Computed values

We ran PBE on NaTa3N5 (Cmcm) and found that its net spin moment is 0.0 Bohr magnetons per atom.

We ran our DFT code (r²SCAN) on the TiC/2.1 nm HfO2/0.5 nm SiO2 gate stack with 2 Zr in the cap plane, 3 vacancies in the oxygen plane, 4 vacancies in the contact plane, and 2 N and 1 O in the second plane and found that its Vth is 0.0476 V, its decimal logarithm of the gate-oxide leakage current density is -2.93 A/cm² and its gate effective work function is 4.25 eV.

We ran r²SCAN+rVV10 on TlLaTe2 (R-3m) and found that its net spin moment is 0.0 Bohr magnetons per atom.

When B-segregated Σ5(310) grain boundary in Ta (two solute atoms) is calculated with our DFT code (PBE), the ideal work of adhesion is 5.01 J/m², the solute segregation energy ΔE_seg is -2.79 eV per solute and the embrittlement potency is -1.78 eV per solute.

We ran r2SCAN on SrCa2Ti2O7 (I4/mmm) and found that its net spin moment is 0.0 Bohr magnetons per atom.

We ran rev-vdW-DF2 on Na2TeBr6 (R-3) and found that its enthalpy of formation is -0.9 eV per atom.

When CaScSn (I4/mmm) is calculated with PBE, the mean atomic volume is 28 Å3/atom.

When Ge(iPr)Cl2(N(CCF)C(C)(C)C), 400 °C is calculated with B3LYP-D3(BJ), the surface reaction energy on oxide is -0.54 eV.

We ran VASP (PBEsol with hybrid band edges) on P- and Cl-doped ZnTe (N_P = 10^16.9 cm⁻³, N_Cl = 10^17 cm⁻³, T_growth = 400 °C, anion share = 0.3) (remark: in holes, at the solubility limit) and found that its log₁₀(doping limit/cm⁻³) is 16.95.

When the (11-22) surface of WC-type RuB is calculated with r2SCAN, the surface energy is 2.9 J/m².

When Rb4MgCdO4 (I222) (start: r²SCAN) is calculated with GW (G0W0@r²SCAN), the calculated band gap is 4.0 eV.

When the (001) surface of UTiO5 (P2221) (another cut) is calculated with r²SCAN+rVV10 (remark: may be polar), the surface energy is 1.4 J/m².

We ran VASP (PBEsol) on BAs:Be (N_Be = 10^19.67 cm⁻³, T_growth = 875 °C, anion share = 0.6) (remark: in holes, at the solubility limit) and found that its log₁₀(doping limit/cm⁻³) is 19.82.

We ran an optimally tuned hybrid (PBE-based, with a spin-orbit correction) on GaAlS3 (R-3m) and found that its excess of the minimum direct energy gap over E_g as predicted by the optimally tuned hybrid is 0.25 eV.

When Li2Ac3Rh7 (Cm) is calculated with r2SCAN, the theoretical density is 10.41 g/cm³, the cohesive energy (E_coh) is 4.76 eV per atom and the D(E_F) is 0.66 per eV per atom.

We ran PBE on the (110) surface of La2Sb (I4/mmm) and found that its surface energy is 0.8 J/m².

We ran r²SCAN+U on a neutral O vacancy in NaMnO2 (Pmmn) (O-rich) and found that its E_form is 4.2 eV.

We ran r2SCAN on Pb5Sn4Te10 (R-3m) and found that its calculated band gap is 0.0 eV.

When InAs–GaAs alloy (47% GaAs) doped with Mg to 10^18.45 cm⁻³, grown at 500 °C, anion share 0.2 and a hydrogen partial pressure of 10^−1 bar, with a post-growth anneal at 400 °C is calculated with VASP (PBEsol), the log10 of the hole concentration in cm⁻³ is 18.53, the E_A − E_V is 0.0173 eV, the base-10 logarithm of the compensating charge per cubic centimeter is 14.13 and the supersaturation of the dopant is -0.0858 eV.

When BaCuScTe3 (Cmcm) is calculated with r²SCAN+rVV10, the mean atomic volume is 29 Å3/atom.

When ZrVAs (I4/mmm) is calculated with r²SCAN+rVV10, the theoretical density is 7.28 g/cm³, the energy above the convex hull of competing phases is -69 meV per atom, the cohesive energy (E_coh) is 5.65 eV per atom and the D(E_F) is 0.57 per eV per atom.

We ran VASP (PBEsol) on CuInS2, doped with 10^20.7 cm⁻³ Zn, grown at 950 °C with anion share 1 and copper share 1 and 10^−2 bar of hydrogen, annealed at 400 °C (remark: hydrogen from H2 or its compound with the anion, whichever gives it the lower chemical potential) and found that its log10 of the hole concentration in cm⁻³ is 20.80, its E_A − E_V is 0.0495 eV, its base-10 logarithm of the compensating charge per cubic centimeter is 19.86, its log10 of the solid solubility limit in atoms/cm³ is 21.29 and its supersaturation of the dopant is -0.158 eV.

When GaAs: GaAs with 1 Te added and 3 As removed, in charge state −1, structure f8cd52 is calculated with our DFT code (PBEsol), the ΔE vs. initial structure is -0.82 eV.

When BaRh (P6_3/mmc) is calculated with r2SCAN, the enthalpy of formation is -0.2 eV per atom.

We ran DD-r²SCANH on Na2Si2O5 (P2_1/c) and found that its calculated band gap is 9.1 eV.

We ran r2SCAN on LaHCl (P4/nmm) and found that its maximum magnetic moment on an individual atom is 0.16 μB, its J_s is 0.00 T, its magnitude of the spin polarization at the Fermi level is 0.0 % and its energy of the lowest non-ferromagnetic order relative to the ferromagnetic state is -5 meV per magnetic atom.

We ran r²SCAN+rVV10 on HgHf2TiS6 (R-3) and found that its calculated band gap is 0.4 eV.

We ran r²SCAN+rVV10 on ThOs (Cmcm) and found that its mean atomic volume is 23 Å3/atom.

When the (0001) surface of Rb2Pd2Pt (R-3m) is calculated with r2SCAN, the surface energy is 0.1 J/m².

We ran VASP (PBE, initial state) on the Cl-Si(O)(O)-S-Si-Cl dimer at ε = +0.5% and found that its Si 2p core-level shift of the right atom is 0.70 eV.

We ran PBE on H2N–Si–Si–CN dimers at −1% strain and found that its energy cost of strain and steric crowding is -0.06 eV per dimer and its E_ion is 5.78 eV.

When Ir2GaB2 (I4/mmm) is calculated with PBE, the net spin moment is 0.0 Bohr magnetons per atom.